Computed values

CsBe₄As₃ (P4/mmm) was studied in M06-SX, where its calculated min. direct gap equals 1.360 eV.